| formula | symmetry | case | functional | remark | result |
|---|---|---|---|---|---|
| SrCaAlNbO6 | #146 | - | hybrid DFT (HSE06) | - | computed smallest direct gap 4.85 eV |
| Cu3Os4O12 | P2/m | - | r²SCAN+U | - | cell volume per atom 11 Å³/atom |
| CoRhZn2 | I4/mmm | - | DFT (r2SCAN) | - | largest atomic magnetic moment 1.83 Bohr magnetons; net magnetization 0.00 T; absolute spin polarisation at the Fermi level 0.00 %; min(E_non-FM) − E_FM -17 meV per magnetic atom |
| Lu2Ta3ReRu8OsSn5(10-2) | #1 | - | DFT (r2SCAN) | - | surface energy per unit area 2.1 J/m² |
| Co3Ga2Ge | Cmmm | (151) surface | DFT (r2SCAN) | - | work function 4.5 eV |
| Au3BO4 | #5 | - | DFT (r2SCAN) | with spin-orbit coupling | energy relative to the most stable decomposition products 112 meV atom⁻¹ |
| SrBiNbO5 | #29 | - | DFT (r2SCAN) | - | D_calc 6.71 g/cc; energy relative to the most stable decomposition products 45 meV atom⁻¹; crystal binding energy relative to isolated atoms 5.65 eV per atom |
| Mg6As | Pm | - | DFT (r2SCAN) | - | D_calc 2.34 g/cc; energy relative to the most stable decomposition products 53 meV atom⁻¹; crystal binding energy relative to isolated atoms 2.11 eV per atom; DOS(E_F) 0.28 per eV per atom |